orthorhombic Pt₄TiZr₂Si₄ in Immm | DFT (r2SCAN) | average distance between Ti and its 6 nearest neighbours 2.846 Å
monoclinic Cs₂Ge₃Te₅ in C2/m | hybrid DFT (HSE06) | calculated widest gap in the density of states around EF 0.243 eV | calculated E_gap (HOMO-LUMO) 0.243 eV
trigonal Pt₄TiS₁₀ in P3̄m1, neutral vacant Pt site (Va_Pt) (site 1 of 2), supercell of 45 atoms | r2SCAN+D3(BJ) | avg. 1NN radial relaxation around the defect (+ outward, − inward) 0.129 Å | displacement d_max of the most displaced host atom 0.278 Å
tetragonal GaIn₂AsSb₂ in I4̄m2, (100) facet, 6.6 Å thick film | hybrid DFT (HSE06) | ionisation energy 4.91 eV